Calculations on GaB2AlN3As [Pm] with GGA-PBEsol (remark: doubtful: the cell and its end members may not have kept one structure) yield an energy of mixing from Ga3AlN3As and B3AlN3As in the Pm structure of 92.98 meV/atom.